Calculations on C10H10Cl2ZnN6O2 (P-1, triclinic) with LDA (remark: doubtful) yield a harmonic mean of the directional hole effective masses of 1.709 m_0.
Calculations on Yb4Sb2O (I4/mmm) with r2SCAN+D4 (remark: 4f levels left out) yield a harmonic mean of the directional hole effective masses of 0.234 m_0 and a median energy of optical excitations of 3.981 eV.
Calculations on MgO (magnesium oxide) (Pm-3m, cubic) (P = 4 GPa) with LMBJ yield a harmonic mean of the directional hole effective masses of 1.206 m_0.
With r2SCAN+rVV10, we obtain for SrCdSCl2 (P2/m, monoclinic) a harmonic mean of the directional hole effective masses of 0.810 m_0.
Calculations on COS (carbonyl sulfide) (R3m, rhombohedral) (under biaxial strain of -1% in the (10-10) plane) with r2SCAN+rVV10 (remark: doubtful) yield a harmonic mean of the directional hole effective masses of 3.396 m_0.
With r2SCAN, we obtain for CdBiAsO5 (P-1) (remark: doubtful) a harmonic mean of the directional hole effective masses of 2.588 m_0.
Calculations on ScLaAl2O6 (P-3m1, trigonal) with r2SCAN yield a harmonic mean of the directional hole effective masses of 1.720 m_0.
With PBEsol, we obtain for CdGaAlSe3Te (P1, triclinic) a harmonic mean of the directional hole effective masses of 0.316 m_0, a shear modulus (VRH average) of 18.92 GPa, an E_VRH of 48.02 GPa, a Poisson's ratio from the Hill-averaged bulk and shear moduli of 0.269 and a speed of sound (longitudinal, polycrystalline) of 3.444 km s⁻¹.
With LDA, we obtain for Ge3Bi2Te6 (R-3m, rhombohedral) (+1.8% [1-100]/[0001] shear strain) a harmonic mean of the directional hole effective masses of 0.044 m_0, a strain energy E_s of 1.276 meV atom⁻¹ and a tangential stress of 0.744 GPa.
In experiments on unstrained ZnS (phase not stated), the hole mass is 0.58 m_e. Calculations on 4H-zinc sulfide (+3.6% [0001]/[1-100] shear strain) with GLLB-SC yield a harmonic mean of the directional hole effective masses of 0.480 m_0.
Calculations on Hf2ZrS5Se (P3m1) with r2SCAN+rVV10 yield a harmonic mean of the directional hole effective masses of 0.333 m_0 and a median energy of optical excitations of 4.578 eV.
Calculations on Tl2VSCl5 (I4mm, tetragonal) (at the lattice parameters of Tl2TaSCl5) with rMS-RPBEl (remark: doubtful) yield a harmonic mean of the directional hole effective masses of 3.817 m_0.
With rVV10, we obtain for InAlTeS2 (Cm, monoclinic) a harmonic mean of the directional hole effective masses of 0.523 m_0.
With WC, we obtain for MgHgGe2P4 (I-4, tetragonal) (+2.4% [001] uniaxial strain) a harmonic mean of the directional hole effective masses of 0.195 m_0.
Calculations on Sr2OTe (P4/nmm) (at 2 GPa) with MGGAC yield a harmonic mean of the directional hole effective masses of 0.790 m_0 and a median energy of optical excitations of 6.813 eV.
Calculations on ordered Ge0.5Si0.5O2 (P-42_1m, tetragonal) (under biaxial strain of +1.6% in the (001) plane) with PBEsol yield a harmonic mean of the directional hole effective masses of 1.327 m_0, a strain energy E_s of 5.507 meV atom⁻¹ and an average in-plane stress (tensile positive) of 6.417 GPa.